Computed values

NiSi (MnP-type) (111) twin GB with O interstitials, boundary loaded with 2.63 solute atoms per nm² | r2SCAN | minimum O-Si internuclear distance: 1.65 Å | minimum O-Ni internuclear distance: 2.04 Å | net Bader charge of the O solute atom: -1.68 e | expansion normal to the boundary relative to the clean boundary: 0.36 Å